Simulation summary

Calculations on ScSi (Pnma) (spin-orbit: if heavy) with DFT-r2SCAN yield a 300 K resistivity of 8-nm-wide square nanowires from r2SCAN, corrected for spin-orbit interaction where applicable of 15.0 μΩ·cm.